Calculated properties

At the GAM level, ordered NaAl0.5Ga0.5Te2 (Pc, no. 7) shows a hole mass (harmonic mean over directions) of 0.455 m_e.

According to r2SCAN+D3(BJ), SbSe2 (C2/m, no. 12) (+2% biaxial strain in the (001) plane) has a hole mass (harmonic mean over directions) of 0.226 m_e, an energy relative to the unstrained cell of 6.067 meV/atom and a mean in-plane stress, positive in tension of 1.757 GPa.

At the r2SCAN level, LiCd2AlSe4 (I-4, no. 82) shows a hole mass (harmonic mean over directions) of 0.472 m_e, a shear modulus (Hill average) of 17.85 GPa, a Young's modulus (Hill average) of 47.37 GPa, an elastic constant C11 of 60.83 GPa and an elastic constant C12 of 39.94 GPa.

At the rev-vdW-DF2 level, Pt5PdS12 (C2/m, no. 12) shows a hole mass (harmonic mean over directions) of 1.445 m_e.

At the r2SCAN+rVV10 level, CdInBr3 (Pnma) shows a hole mass (harmonic mean over directions) of 2.508 m_e.

At the r2SCAN level, wolframite-type ScTaO4 (+2.4% uniaxial strain along [010]) shows a hole mass (harmonic mean over directions) of 1.870 m_e, an energy relative to the unstrained cell of 3.392 meV/atom and a uniaxial stress, positive in tension of 4.033 GPa.

According to PBEsol, Ca3Ni2O6 (R-3c, no. 167) (remark: doubtful) has a hole mass (harmonic mean over directions) of 3.831 m_e.

At the GLLB-SC level, CsSrCO3F (P-6m2) (-2% biaxial strain in the (11-20) plane) (remark: doubtful) shows a hole mass (harmonic mean over directions) of 2.991 m_e.

At the r2SCAN+rVV10+SOC level, GeCl3F3Si (C2/m, no. 12) (at 4 GPa) shows a hole mass (harmonic mean over directions) of 1.234 m_e.

According to r2SCAN+D3(BJ), monoclinic AlNbO4 (C2/m, no. 12) (+1.5% uniaxial strain along [010], other dimensions held) (remark: doubtful) has a hole mass (harmonic mean over directions) of 3.028 m_e.

According to EV93, Bi2CuAgO4 (P-6m2, no. 187) (on the lattice of Y2CuAgO4) has a hole mass (harmonic mean over directions) of 1.390 m_e.

At the LDA (VWN) level, GeAs4STe6 (P-3m1) shows a hole mass (harmonic mean over directions) of 0.205 m_e.